We ran r2SCAN on HSE06 geometries on K on Ga's site in wurtzite GaN (P63mc) (charge -1, spin 1/2, about Cs symmetry, nucleus: K with 5 N at 2.33 to 3.12 Å, part of the defect, 2.33 Å from the atom with the most spin) and found that its quadrupole coupling constant CQ of ³⁹K is 4.50 MHz and its Voronoi atomic spin population ρ is 0.042 electrons.